crystal	symmetry	system	method	D(E) averaged from about 0.2 eV below to about 0.2 eV above EF [states/eV per atom]
ScHfAu4Si2	Amm2	(001) in-plane biaxial strain of -2.4%, no out-of-plane cell relaxation	r2SCAN-L	0.261